First-principles data

r²SCAN ΔSCF on r²SCAN+rVV10 geometries run on gaseous tris(dimethylamido)(isopropyl)tin (Sn(iPr)(NMe2)3), C atom (bonded to H, 2 C and Sn), isolated gas-phase molecule finished: EB(C 1s) (E_vac = 0, calibrated to one experimental line) = 289.93 eV, C 1s CLS relative to C coordinated to 4 H in an isolated CH₄ molecule = -0.91 eV, ΔBE_initial(C 1s) vs. C bonded to 4 H in CH₄(g) = 1.00 eV, C 1s BE shift due to final-state effects, referenced to C with 4 bonded H neighbors in CH₄ vapor = -1.91 eV
PBEsol (partly with r²SCAN force constants) + T-matrix and Boltzmann transport run on ZnInGaO₄ in R3m, rhombohedral, point defect Fe_Zn, ordered structure, charge state +2, 4 unpaired electrons, phonon-carrier scattering neglected, defect concentration 1×10²⁰ cm⁻³, directionally averaged (remark: the same calculation in r2SCAN missed its lab check on dopants that give free carriers; the defect's scattering is probably a little low; leaves out scattering by the defect's spin or reorientation; the real, disordered material conducts heat much less well) finished: 200 K lattice thermal conductivity = 30.4 W/(m K), 400 K lattice thermal conductivity = 13.9 W/(m K), 600 K lattice thermal conductivity = 9.02 W/(m K)
DD-PBE0 on HSE06 geometries run on Si, In_Si–Sn_Si pair, charge 0, spin 1/2, about C3v symmetry, nucleus: In with 3 Si at 2.51 Å and 1 Sn at 2.80 Å, part of the defect, 2.8 Å from the atom with the most spin finished: atomic spin population (Voronoi partitioning) = 0.128 electrons
r²SCAN+rVV10 run on BuSH adsorbed on α-quartz SiO2(0001) with 9.7 geminal silanols per nm², coverage 0.70 per nm², intact (remark: this method missed its lab check) finished: adsorption energy, defined as E(adsorbate/surface) − E(surface) − E(free adsorbate) = -0.51 eV
r²SCAN+rVV10 run on SiCl4 adsorbed on bare anatase TiO2(001), coverage 0.78 per nm², intact (remark: not checked against measurements; the real surface's reconstruction is left out; at best metastable, as a reacted form is lower in r2SCAN+rVV10) finished: adsorption energy, defined as E(adsorbate/surface) − E(surface) − E(free adsorbate) = -1.97 eV
r²SCAN on r²SCAN+rVV10 geometries run on hydrogenated amorphous silicon-carbon alloy (a-SiC:H) with 42 at.% H (model composition Si₄₀C₄₄H₆₀), one CO molecule, at the minimum-energy site of one simulation cell, centre 2.08 Å from the closest atom of the guest-free glass, closest contact C···H = 2.01 Å (remark: not checked against measurements; the glass is a bond-switching model; for the intact gas, which may also react with the glass) finished: solution energy (relative to the free gas, negative if bound) = 0.55 eV
CCSD(T)//ωB97X-D3(BJ) run on dissociative electron capture by gaseous TeBr₂ to give TeBr⁻ and atomic bromine (remark: not checked against measurements) finished: 0 K thermochemical limit for the reaction = -0.36 eV
rev-vdW-DF2 run on formation of CH₂* and OH* from CH₂OH* on (101̄1)-oriented hexagonal MoSi₂ with a terminating Si layer (remark: this method missed its lab check; the surface itself rearranges) finished: activation barrier relative to the adsorbed reactant = 0.74 eV
r2SCAN run on the Σ29 (520)[001] symmetric tilt grain boundary in bcc Mo (remark: this method missed its lab check) finished: GBE = 2.178 J m-2, interface excess volume per area = 0.25 Å
ωB97M-V//ωB97X-D3(BJ) run on gaseous Hf(NCO)3, name: tris(isocyanato)hafnium finished: cation relaxation energy (E_relaxed − E_neutral geometry) = -0.41 eV, negative-ion energy change on relaxing from the neutral's geometry = -0.06 eV
optB88-vdW//rev-vdW-DF2 run on N atom transfer from adsorbed CH₃CH(CH₃)NC(CH₃)N to the Al-terminated θ-CuAl₂(001) surface, leaving CH₃CH(CH₃)NCCH₃* (remark: the same calculation in rev-vdW-DF2 missed its lab check) finished: activation barrier relative to the adsorbed reactant = 0.84 eV
r²SCAN+rVV10 run on H adsorbed on clean W(110), coverage 1.2 nm⁻², 0.85 nm² supercell finished: avg. Bader partial charge prior to modification, surface W binding 1 added H = -0.07 e, avg. Bader partial charge, surface W carrying 1 added H, after modification = 0.09 e, average backbond length to W before the modification for surface W bound to 1 of the added H (intact backbonds only) = 2.717 Å, average backbond length to W after the modification for surface W bound to 1 of the added H (intact backbonds only) = 2.728 Å
r²SCAN with semicore states run on amorphous oxide with a metal composition of In:Ga:Zn = 2:2:1, O atom (bonded to 1 In and 2 Ga at 1.82 to 2.25 Å), defect-free, melt-quenched sample 4 (remark: such values missed their lab check; a learned potential made the glass) finished: ¹⁷O quadrupole coupling constant (C_Q) = 6.11 MHz
r2SCAN run on Ir in Fm3̄m, cubic, copper diffusion via vacancies, substituting for Ir, as a complex with a vacant Ir site (remark: not checked against measurements) finished: migration energy for three-dimensional diffusion = 2.34 eV, energy of the highest solute–vacancy exchange transition state above the lowest-energy solute–vacancy pair = 0.84 eV, solute–vacancy binding energy (positive = attractive) = 0.00 eV
r²SCAN on r²SCAN+rVV10 geometries run on bare RuAl(110), Si atom (bonded to 4 Br) of intact adsorbed SiBr4, coverage 1.00 per nm² (remark: at best metastable, as a reacted form is lower) finished: Bader charge on Si in the ground state = 2.46 e, Bader charge on core-ionised Si, counting the hole's positive charge = 1.06 e, Bader electrons gained by the adsorbate upon core-hole creation (overestimates the charge transfer) = 1.07
r2SCAN run on the (012) twin boundary in monoclinic ZrO2 (remark: not checked against measurements; a lower structure may exist; may depend on the cell's size) finished: grain boundary formation energy = 1.494 J m-2, grain-boundary free volume per unit area = 0.44 Å
ωB97M-V//ωB97X-D3(BJ) run on PFBr⁺ formation from gas-phase PFBr₂ (e⁻ + PFBr₂ → PFBr⁺ + Br + 2e⁻) (remark: not checked against measurements) finished: 0 K thermochemical limit for the reaction = 11.24 eV
r²SCAN + T-matrix and Boltzmann transport run on beta-Ga2O3 in C2/m, Cu on Ga's site, octahedral Ga site, neutral, 2 unpaired electrons, 1e20 defects/cm³ (remark: this method missed its lab check; leaves out scattering by the defect's spin or reorientation) finished: mean inverse phonon lifetime at 1.5 THz from defect-induced force-constant changes alone = 0.28 ns⁻¹, mean inverse phonon lifetime at 2 THz from defect-induced force-constant changes alone = 0.80 ns⁻¹, mean inverse phonon lifetime at 3 THz from defect-induced force-constant changes alone = 2.9 ns⁻¹, mean inverse phonon lifetime at 4 THz from defect-induced force-constant changes alone = 16 ns⁻¹, mean inverse phonon lifetime at 6 THz from defect-induced force-constant changes alone = 23 ns⁻¹
rev-vdW-DF2//r²SCAN+rVV10 run on bare (100) face of TiN, reaction RuO4 → RuO3* + O* at a full inhibitor layer of butylphosphonic acid (bound by BuPO3H2 → PC4H10O3* + ½ H2; 5.6 per nm²), less one molecule per cell,, surface cell area 1.78 nm² (remark: not checked against measurements; a surface atom is drawn up, over an unknown barrier; from a constrained structure, not a true saddle; its electronic state is in doubt) finished: transition-state level, with the zero of energy at the separated reactants = -2.00 eV, ΔETS, inhibited minus uninhibited surface, each at its best site = 3.61 eV
r²SCAN ΔSCF on r²SCAN+rVV10 geometries run on uncovered (111) face of copper, surface Cu atom (bonded to 9 Cu, and to Zn of the adsorbate; level with the adsorbate-free surface's top heavy atom; one of 3 alike) beside reacted ZnMe2 (split into CH3Zn (on Cu) and CH3 (on Cu)), coverage 1.14 × 10¹⁴ cm⁻² (remark: its lab check passed, but had no case like this; other products may be lower) finished: binding energy of the Cu 2p3/2 photoemission line (zero at the Fermi level, calibrated using one measured line) = 932.73 eV, ΔEB(Cu 2p3/2) relative to the substrate line = -0.07 eV, initial-state component of the Cu 2p3/2 binding energy shift with respect to the substrate line = -0.08 eV, screening component of the substrate-referenced copper 2p3/2 binding-energy shift = 0.01 eV
RPBE//rev-vdW-DF2 run on SiF adlayer on the Ni/Si-terminated NiSi(111) surface, supercell area of 1.16 nm² (remark: not checked against measurements; lies above a mixture of thinner and denser layers in rev-vdW-DF2) finished: coverage-dependent average formation energy per adsorbate, θ = 5.2 nm⁻², relative to HF, SiH₄ and H₂ in the gas phase = -1.16 eV
r2SCAN run on amorphous oxide with a metal composition of In:Ga:Zn = 5:1:3, Ga atom (bonded to 4 O; 3.04 Å from the defect) at interstitial H (charge +1; as a hydroxyl; nearest metals Zn at 2.3 Å, In at 2.6 Å, In at 2.7 Å, In at 2.7 Å and Zn at 3.0 Å) (remark: not checked against measurements; a learned potential made the glass; without the cell's charged background, about 0.2 eV higher per unit of positive charge; with the core hole its sign may differ) finished: initial-state Ga 1s binding energy relative to the average for gallium in the defect-free film = 0.35 eV, defect-induced initial-state shift in the Ga 1s binding energy of the same atom = 0.15 eV
harmonic transition-state theory on RPBE//rev-vdW-DF2 run on AlHI(ads) → AlI(ads) + H(ads) on CoAl(110) with mixed Al/Co termination finished: log10 of the reverse rate constant in s⁻¹ at 300 °C, per site at unit coverages = 11.7
PBE0-D3(BJ) on r²SCAN+rVV10 geometries run on BPSG dielectric containing three boron and two phosphorus atoms per 14 silicon atoms (represented by Si₂₈B₆P₄O₇₅), one triplet O2 molecule, min.-energy site, 1 cell, d(center–nearest atom) = 3.01 Å in pristine glass, min. contact d(O···O) = 2.91 Å (remark: not checked against measurements; the glass is a bond-switching model; the search can miss sites where the gas takes an electron or reacts) finished: solution energy (relative to the free gas, negative if bound) = -0.16 eV
r²SCAN+rVV10 run on Pbca-phase HfO₂:V (V on 12.5% of cation sites) with compensating cation vacancies on 3.12% of cation sites, fully relaxed, single Hf₂₇V₄O₆₄ SQS (remark: not checked against measurements) finished: energy difference from the polar Pca2_1 phase, E − E(Pca2_1) = 30.2 meV per formula unit
HSE06 run on N substitutional at the Si site of freestanding single-layer MoSi₂N₄ (remark: the carrier is lower when delocalised; such values missed their lab check) finished: (+/0) CTL above the VBM = -0.32 eV, (+/0) CTL below the CBM = 2.60 eV, (+1/0) charge transition level relative to the vacuum level = -6.11 eV
r²SCAN+rVV10 run on (100) boundary between ferroelectric domains with polarizations 180° apart in tetragonal PbTiO₃, with a and b clamped to SrTiO3 (remark: not checked against measurements) finished: domain wall formation energy per unit area = 177.4 mJ/m², activation energy per unit area for moving the entire domain wall one step = 83.3 mJ/m², polarization change across the domain wall = 180.6 μC/cm², lattice expansion perpendicular to the wall plane = -1 pm, largest Bloch-like polar displacement in the wall = 0.250 Å
rev-vdW-DF2 run on reaction Rh(acac)(CO)2* → Rh(CH3C(O)CHC(CH2)O)(CO)2* + H* on Rh(111) precovered with 23.5 B per nm², 1.57 nm² cell, acac: acetylacetonate (remark: this method missed its lab check on clean surfaces' barriers; the layer has a lower arrangement that the search missed; the barrier may be too high, as the path starts above the reactants' lowest state; the surface itself rearranges; the search may have missed a lower arrangement of the layer) finished: apparent activation barrier, referenced to the gas-phase reactant = -1.57 eV, change in transition-state energy from the clean surface, with both energies relative to the gas = 1.35 eV
HSE06 run on cubic In₂O₃, point defect V_O, total spin moment of 0 μB in the +2 charge state and 1 μB in the +1 charge state finished: (2+/+) CTL above the VBM = 2.53 eV, (2+/+) CTL below the CBM = 0.08 eV
HSE06 on r²SCAN geometries run on amorphous oxide with a metal composition of In:Ga:Zn = 10:1:1, Ga atom (bonded to 4 O; 3.01 Å from the defect) at interstitial H (charge +1; as a hydroxyl; nearest metals In at 2.6 Å, In at 2.7 Å, In at 2.8 Å, Ga at 3.0 Å and In at 3.2 Å) (remark: such values missed their lab check; a learned potential made the glass) finished: C_Q(⁷¹Ga) = 16.5 MHz
RPBE run on a single Mo adatom on two layers of pseudomorphic Pt on Ru(0001) (remark: the same calculation in r2SCAN+rVV10 missed its lab check on metal adatoms; the adatom is metastable, as it's lower once it enters or rearranges the surface; functionals disagree on its spin; the added element's arrangement is assumed) finished: Ead, free-atom reference (negative for exothermic adsorption) = -3.742 eV
HSE06 run on Sc5Pd4Si6 in Immm, r2SCAN structure, axes a < b < c finished: ballistic conductance per unit area across the (001) plane = 0.136 ×10¹⁵ S/m², ballistic conductance per unit area across the (100) plane = 0.256 ×10¹⁵ S/m², ballistic conductance per unit area across the (010) plane = 0.175 ×10¹⁵ S/m², ballistic conductance per unit area across the (110) plane = 0.244 ×10¹⁵ S/m², ballistic conductance per unit area across the (101) plane = 0.249 ×10¹⁵ S/m², ballistic conductance per unit area across the (011) plane = 0.166 ×10¹⁵ S/m²